GGA-PBEsol run on Mg2Na2SbAs (Pccm), (2,2) superlattice (remark: doubtful) finished: reciprocal of the direction-averaged inverse hole effective mass = 0.250 mₑ
optB86b-vdW run on Co4Ru (C2/m) (remark: doubtful: it includes the strain energy of another functional's geometry) finished: E_f = 0.12 eV atom⁻¹
revPBE run on ZnCNi3 (Pm-3m) finished: theoretical E_g = 0.00 eV
GLLB-SC run on MoSSe, 2D sheet, 2L, θ = 180°, S atop Se finished: theoretical E_g = 1.37 eV
GGA-PBEsol run on MnFeCo4Ni2 (P3m1), 1 + 1 superlattice finished: theoretical E_g = 0.00 eV
HSE run on BiSbSe3, 2D sheet, parallel-stacked bilayer, Se on top of Se finished: theoretical smallest valence-to-conduction band gap at the same k-point = 1.048 eV
DFT-LDA run on SnVSe2S2 (P3m1), (2,2) superlattice finished: net magnetic moment μ = 0.17 μB/atom
DFT-LDA run on TaWSe2S2 (P-6m2), 2 + 2 superlattice (remark: doubtful: it includes the strain energy of another functional's geometry) finished: E_f = -0.92 eV atom⁻¹